compound, symmetry, case, functional, remark, result
Al(CH3CH(CH2)CH3)2Br* → Al(CH3CH(CH2)CH3)2* + Br* on the Al-terminated γ-TiAl(110) surface, -, -, optB88-vdW//rev-vdW-DF2, the same calculation in rev-vdW-DF2 missed its lab check, activation barrier from the adsorbed reactant 0.14 eV; energy of the transition state relative to the gas-phase reactant -1.45 eV
gaseous TaFCl3⁺, -, "singlet, cation of: trichlorofluorotantalum", ωB97X-D3(BJ), -, Hirshfeld charge on the Ta atom 0.90 e; Hirshfeld charge on the F atom -0.11 e; Hirshfeld charge on each Cl atom 0.07 e
non-crystalline Al2O3 with 7.2 surface OH groups per square nanometer, -, "reaction Ru(cymene)(chd) → Ru(cymene)* + chd (Ru(cymene)(chd) = (1,3-cyclohexadiene)(p-cymene)ruthenium), simulation cell cross-section 1.11 nm²", ωB97M-V//r2SCAN+rVV10, not checked against measurements; one patch of a glass that a learned potential made; other bonds change too; the slab has a lower form, reaction energy (from the separated reactants to the separated products) 2.46 eV
hydroxylated bixbyite In2O3(111) with 3.4 bridging OH/nm², -, "reaction O-H* + Hf(NEtMe)4 → O-Hf(NEtMe)3* + HNEtMe (first ligand exchange), periodic surface cell, 1.78 nm²", rev-vdW-DF2//r2SCAN+rVV10, r2SCAN+rVV10 missed its lab check on barriers; a barrierless path may exist, "activation barrier (from the adsorbed state) 0.07 eV; transition-state energy (relative to the separated reactants) -1.46 eV; reverse barrier (from the adsorbed products) 0.25 eV; overall barrier (largest rise from any state to a later one, desorption included) 1.03 eV"
α-quartz SiO2, P3221, "N on O's site, charge +1, spin 1, about C1 symmetry, nucleus: Si with 3 O at 1.58 to 1.59 Å and 1 N at 1.81 Å, 1.81 Å from the atom with the most spin", r2SCAN on HSE06 geometries, "HSE06, which gave the structure, may spread the hole too far; the isotropic part lacks core polarization", isotropic ²⁹Si hyperfine coupling a 24.6 MHz; axial ²⁹Si hyperfine coupling b (A∥ = a + 2b) -0.18 MHz
gaseous MoMeCl3, -, name: trichloro(methyl)molybdenum, ωB97M-V without VV10//ωB97X-D3(BJ), -, dipole moment 1.51 D
low-density amorphous InGaZnO4 (5.53 g/cm³), -, "O atom (bonded to 1 In, 1 Ga and 2 Zn; 3.76 Å from the defect) at an O vacancy holding one H (charge +1; as H on metal; the missing O was bonded to 1 Ga and 2 Zn; nearest metals Ga at 1.7 Å, Zn at 2.0 Å, Ga at 3.0 Å, Zn at 3.1 Å and Ga at 3.7 Å)", HSE06 on r2SCAN geometries, such values missed their lab check; a learned potential made the glass, quadrupole coupling C_Q of ¹⁷O 2.45 MHz
scission of SiH2I2* into SiH2I* and I* on the (100) face of the δ phase of Ni2Si terminated by Ni (axes b < a < c), -, -, harmonic transition-state theory on r2SCAN+rVV10//rev-vdW-DF2, the same calculation in rev-vdW-DF2 missed its lab check on barriers; it probably has a faster way to split, log10 of the reaction probability per collision from the gas (300 °C) 0.0
gas-phase reaction SnCl3(acac) → SnCl2(acac) + Cl, -, acac: acetylacetonato, a collision-limit estimate on r2SCAN-D4//PBE0-D3(BJ), not checked against measurements, log10 of an upper bound on the high-pressure rate constant in s⁻¹ (200 °C) -19.9; log10 of an upper bound on the high-pressure rate constant in s⁻¹ (300 °C) -13.5; log10 of an upper bound on the high-pressure rate constant in s⁻¹ (400 °C) -8.9
single Co atom on free-standing ML 1T-ZrS2 with a top-bottom S vacancy pair at the shortest possible separation, -, "adsorption minimum, periodically repeated 46-atom sheet", HSE06+rVV10 on r2SCAN+rVV10 geometries, the spin state depends on the k-mesh, highest filled level relative to the vacuum (on the atom's side) -5.36 eV; lowest empty level relative to the vacuum (on the atom's side) -5.00 eV
Ru(EtCp)(dmpd) adsorbed on Ru(0001) precovered with 7.5 NH per nm², -, "1.59 nm² cell, dmpd: 2,4-dimethylpentadienyl", optB88-vdW//rev-vdW-DF2, the same calculation in rev-vdW-DF2 missed its lab check on clean surfaces, adsorption energy (negative if bound) -1.07 eV
unimolecular decomposition of IrH(PF3)4(g) to Ir(PF3)4(g) and H(g), -, -, ωB97M-V//ωB97X-D3(BJ), not checked against measurements, bond dissociation energy at 0 K 3.64 eV
GeCl4 on clean Co(0001), -, "coverage 1.19 per nm², reacted: split into Ge (on Co) and 4 × Cl (on Co), 4 Ge-Cl bonds opened", vdW-DF2, -, shortest bond from adsorbate Ge to surface Co 2.38 Å
gas-phase reaction Si(CH3)3(N(CH3)2) → Si(CH3)(N(CH3)2) + C2H6, -, -, RPBE//PBE0-D3(BJ), not checked against measurements, reaction enthalpy at 298 K 157.9 kJ/mol
gas-phase reaction Sn(iPr)(NMe2)3 → SnH(NMe2)3 + propene, -, -, ωB97M(2)//PBE0-D3(BJ), not checked against measurements, activation enthalpy at 298 K (one step) 303.5 kJ/mol
polar orthorhombic (Pca21) Hf0.5Zr0.5O2 with Al on 6.25% of the cation sites and compensating vacancies on 1.56% of the O sites, -, "(001) film at -1% biaxial strain, one quasi-random Hf15Zr15Al2O63 cell", r2SCAN+rVV10, -, effective coordination number of O 3.3; mean bond length of O 2.108 Å